Computed values

compound	symmetry	case	functional	result
Ba2AuSb	Fm-3m	-	PET-MAD-S 1.6 (machine-learned potential)	volume per atom 35.1 Å^3/atom
SnBr₂I₂	C2/c	at 3 GPa	LDA	volume per atom 31.5 Å^3/atom
Si₄C₃Ge	I-42m	at 2.5 GPa	HSE06	length of lattice vector a 4.636 Å; length of lattice vector c 9.152 Å; D_calc 3.732 g/cm3; average distance from each atom to its closest neighbor 1.954 Å; minimum first-shell distance around Ge 2.230 Å; largest Ge–ligand distance in the first coordination shell 2.230 Å
SrZrCo2	P4/mmm	on the lattice of CaZrCo2	r2SCAN	electronic density of states near the Fermi level (within about 0.2 eV) 0.587 states/eV per atom; mean Fermi speed 4.602 10⁵ m/s; spin polarization around the Fermi energy 1.27 %; largest single-site spin moment (m_max) 1.208 μ_B